{"compound": "GaGeO2N", "space_group": "C2/m", "method": "an optimally tuned hybrid (PBE-based)", "tuned short-range Hartree–Fock exchange fraction [%]": 25.4, "spread of the Wannier function used for tuning [Å²]": 0.95}
{"compound": "SbAs3O6", "space_group": "P21", "method": "an optimally tuned hybrid (PBE-based)", "tuned short-range Hartree–Fock exchange fraction [%]": 25.7, "spread of the Wannier function used for tuning [Å²]": 0.92}
{"compound": "Hg3BeS4", "space_group": "I-42m", "method": "an optimally tuned hybrid (PBE-based)", "tuned short-range Hartree–Fock exchange fraction [%]": 24.7, "spread of the Wannier function used for tuning [Å²]": 2.39}
{"compound": "MoN2H2", "space_group": "P63/mmc", "method": "an optimally tuned hybrid (PBE-based)", "tuned short-range Hartree–Fock exchange fraction [%]": 12.1, "spread of the Wannier function used for tuning [Å²]": 5.28}
{"compound": "molybdic anhydride", "space_group": "P31m, trigonal", "method": "an optimally tuned hybrid (PBE-based)", "tuned short-range Hartree–Fock exchange fraction [%]": 17.6, "spread of the Wannier function used for tuning [Å²]": 1.20}
{"compound": "Zn3HfTi2N6", "space_group": "P31m, trigonal", "method": "an optimally tuned hybrid (PBE-based)", "tuned short-range Hartree–Fock exchange fraction [%]": 15.2, "spread of the Wannier function used for tuning [Å²]": 1.77}
{"compound": "Sb4TeS5", "space_group": "Pmn21, orthorhombic", "method": "an optimally tuned hybrid (PBE-based)", "tuned short-range Hartree–Fock exchange fraction [%]": 21.3, "spread of the Wannier function used for tuning [Å²]": 2.64}
{"compound": "YScO4H2", "space_group": "R-3m, rhombohedral", "method": "an optimally tuned hybrid (PBE-based)", "tuned short-range Hartree–Fock exchange fraction [%]": 28.1, "spread of the Wannier function used for tuning [Å²]": 2.76}
{"compound": "CdIn3AsSe4", "space_group": "P1, triclinic", "method": "an optimally tuned hybrid (PBE-based)", "tuned short-range Hartree–Fock exchange fraction [%]": 30.0, "spread of the Wannier function used for tuning [Å²]": 2.75}
{"compound": "BeGeP2", "space_group": "I-42d, tetragonal", "method": "an optimally tuned hybrid (PBE-based)", "tuned short-range Hartree–Fock exchange fraction [%]": 21.5, "spread of the Wannier function used for tuning [Å²]": 1.77}
{"compound": "NaSbSe2", "space_group": "R-3m, rhombohedral", "method": "an optimally tuned hybrid (PBE-based)", "tuned short-range Hartree–Fock exchange fraction [%]": 22.9, "spread of the Wannier function used for tuning [Å²]": 3.77}
{"compound": "RbZnInAs2", "space_group": "Pnma", "method": "an optimally tuned hybrid (PBE-based)", "tuned short-range Hartree–Fock exchange fraction [%]": 26.0, "spread of the Wannier function used for tuning [Å²]": 3.82}
{"compound": "Ga3W2Mo2Se11", "space_group": "C2, monoclinic", "method": "an optimally tuned hybrid (PBE-based)", "tuned short-range Hartree–Fock exchange fraction [%]": 4.8, "spread of the Wannier function used for tuning [Å²]": 4.33}
{"compound": "CdAl2SiN4", "space_group": "Pmn21, orthorhombic", "method": "an optimally tuned hybrid (PBE-based)", "tuned short-range Hartree–Fock exchange fraction [%]": 25.2, "spread of the Wannier function used for tuning [Å²]": 1.49}
{"compound": "La5NdAl6O18", "space_group": "P321, trigonal", "method": "an optimally tuned hybrid (PBE-based)", "tuned short-range Hartree–Fock exchange fraction [%]": 28.5, "spread of the Wannier function used for tuning [Å²]": 1.41}
{"compound": "InAlF4", "space_group": "Cc, monoclinic", "method": "an optimally tuned hybrid (PBE-based)", "tuned short-range Hartree–Fock exchange fraction [%]": 46.2, "spread of the Wannier function used for tuning [Å²]": 4.52}
{"compound": "CdZn3(CN2)4", "space_group": "C222, orthorhombic", "method": "an optimally tuned hybrid (PBE-based)", "tuned short-range Hartree–Fock exchange fraction [%]": 30.3, "spread of the Wannier function used for tuning [Å²]": 1.17}
{"compound": "Li2Ga3AlAs2Te4", "space_group": "Cm, monoclinic", "method": "an optimally tuned hybrid (PBE-based)", "tuned short-range Hartree–Fock exchange fraction [%]": 35.4, "spread of the Wannier function used for tuning [Å²]": 2.74}